{"compound": "triclinic ordered Hf0.5Zr0.5O2", "space_group": "P-1", "system": "Zn_i center, an ordered alloy", "method": "DD-RSH-CAM", "shortest Zn–O separation, defect charge +2 [Å]": 1.90, "shortest Zn–O separation, defect charge 0 [Å]": 1.90}
{"compound": "rutile SnO2", "space_group": "P42/mnm", "system": "interstitial Zn", "method": "DD-RSH-CAM", "shortest Zn–O separation, defect charge +2 [Å]": 1.89}
{"compound": "cubic Y2O3", "space_group": "Ia-3", "system": "Zn_Y center, on the 24d site with 6 O neighbours at a mean 2.28 Å", "method": "DD-RSH-CAM", "shortest Zn–O separation, defect charge -1 [Å]": 2.07, "displacement of Zn from the lattice site in charge state -1 [Å]": 0.18, "shortest Zn–O separation, defect charge -3 [Å]": 2.04, "displacement of Zn from the lattice site in charge state -3 [Å]": 1.27}
{"compound": "ferroelectric LiNbO3", "space_group": "R3c", "system": "Zn_Nb center", "method": "DD-RSH-CAM", "shortest Zn–O separation, defect charge +3 [Å]": 1.87, "displacement of Zn from the lattice site in charge state +3 [Å]": 1.96, "shortest Zn–O separation, defect charge +2 [Å]": 1.85, "displacement of Zn from the lattice site in charge state +2 [Å]": 1.06, "shortest Zn–O separation, defect charge +1 [Å]": 1.90, "displacement of Zn from the lattice site in charge state +1 [Å]": 0.68}
{"compound": "hexagonal La2O3", "space_group": "P-3m1", "system": "Zn_La center", "method": "r2SCAN", "shortest Zn–O separation, defect charge +1 [Å]": 1.95, "displacement of Zn from the lattice site in charge state +1 [Å]": 0.55, "shortest Zn–O separation, defect charge -1 [Å]": 1.99, "displacement of Zn from the lattice site in charge state -1 [Å]": 0.73, "shortest Zn–O separation, defect charge -3 [Å]": 2.59, "displacement of Zn from the lattice site in charge state -3 [Å]": 0.35}
{"compound": "bixbyite In2O3", "space_group": "Ia-3", "system": "Zn_i center", "method": "r2SCAN", "shortest Zn–O separation, defect charge +2 [Å]": 2.10}
{"compound": "Aurivillius-phase SrBi2Ta2O9", "space_group": "Cmc21", "system": "Zn on Ta's site", "method": "r2SCAN", "remark": "this charge state isn't settled", "shortest Zn–O separation, defect charge +2 [Å]": 1.93, "displacement of Zn from the lattice site in charge state +2 [Å]": 0.34, "shortest Zn–O separation, defect charge +1 [Å]": 1.97, "displacement of Zn from the lattice site in charge state +1 [Å]": 0.27, "shortest Zn–O separation, defect charge 0 [Å]": 1.93, "displacement of Zn from the lattice site in charge state 0 [Å]": 0.34}
{"compound": "ferroelectric LiTaO3", "space_group": "R3c", "system": "Zn_i center", "method": "HSE06", "remark": "the guest may have taken a host atom's site; this charge state isn't settled", "shortest Zn–O separation, defect charge +2 [Å]": 1.99}